Simulation summary

## Ta4CN3 in Cmm2, No. 35
revTPSS results
remark: doubtful: it includes the strain energy of another functional's geometry
energy of formation: -1.02 eV/atom

## NaCuC2 in P4/mmm, +0.5% uniaxial strain along [100]
rev-vdW-DF2 results
calculated smallest direct gap: 1.036 eV

## Zr2CuHg in P4/mmm, No. 123
PET-OMat-S (machine-learned potential) results
shear modulus (Hill average): 24.84 GPa
Young's modulus (Hill average): 69.10 GPa
elastic constant C11: 113.3 GPa
elastic constant C12: 97.67 GPa
elastic constant C13: 99.77 GPa
elastic constant C33: 135.2 GPa

## Sc2HfIn in P4/mmm, No. 123
PBEsol results
density of states within about 0.4 eV of the Fermi level: 0.981 states/eV per atom
highest zone-centre vibration of the computed cell: 238.2 cm⁻¹

## NbMoSi4 in P4/mmm
HSE06 results
density of states within about 0.2 eV of the Fermi level: 0.189 states/eV per atom
shear modulus (Hill average): 176.0 GPa
Young's modulus (Hill average): 411.3 GPa
elastic constant C11: 349.0 GPa
elastic constant C12: 142.5 GPa
elastic constant C13: 100.5 GPa

## CsErS2 in R-3m, No. 166
r2SCAN results
largest spin moment on one atom: 2.796 μB

## SrSnF6 in P312, No. 149, +3.6% [11-20]/[1-100] shear strain
SevenNet-l3i5 (machine-learned potential) results
energy relative to the unstrained cell: 0.535 meV/atom
shear stress: 0.265 GPa

## LaCuGa2Al in Imm2, No. 44
r2SCAN results
phonon-limited resistivity at 300 K: 16.9 μΩ cm

## CaZnVO4 in Imma, No. 74
HSE06 results
volume: 12.3 Å³/atom

## In4N2PSb in P3m1, No. 156, (0001) biaxial strain, ε = -1%
HSE06 results
volume: 21.6 Å³/atom

## SiPtO4 in P2/m, No. 10
MACE-MPA-0 (machine-learned potential) results
remark: doubtful; without LO-TO splitting
top optical phonon: 799 cm-1

## SrMgF4 in I41/a
PET-MAD-S 1.6+D3(BJ) (machine-learned potential) results
remark: doubtful: the cell is unstable against strain in DFT
elastic constant C11: 98.75 GPa
elastic constant C12: 64.09 GPa
elastic constant C13: 38.72 GPa
elastic constant C33: 89.87 GPa
elastic constant C44: 18.60 GPa

## NaLuS2 in R-3m, +1.5% biaxial strain in the (0001) plane
rev-vdW-DF2 results
calculated smallest direct gap: 3.312 eV

## In4BAs2PSb2 in Cm, No. 8, (001) biaxial strain, ε = -2.4%
MACE-MPA-0 (machine-learned potential) results
volume: 27.1 Å³/atom

## BeZn4SSe4 in R3m
MACE-MPA-0 (machine-learned potential) results
elastic constant C44: 25.83 GPa
Poisson's ratio (Hill average): 0.297
longitudinal speed of sound in a polycrystal: 4.692 km/s
transverse speed of sound in a polycrystal: 2.522 km/s
elastic Debye temperature: 300.3 K

## Ba2TeO in P4/mmm
PBEsol+D3(BJ) results
calculated band gap: 0.96 eV
expt.: Ba2TeO (P4/nmm): optical gap = 3.0 eV (approximate value)